DFT results

Compound, Case, Theory, Remark, Passivation reaction energy (negative if exothermic) exchanging atoms with O2 molecules and grey As (Fermi level at mid-gap of In0.5Ga0.5As) [eV]
"As dangling bond (backed by one Al, one Ga and one In) with O in place of the As near the interface of Al2O3 on As-terminated In0.5Ga0.5As(001)", "interface 1 (Al2O3 on the upper As-terminated In0.5Ga0.5As(001) face), 1.1 Å into the In0.5Ga0.5As", HISS, one site in one model; not checked against measurements, -2.79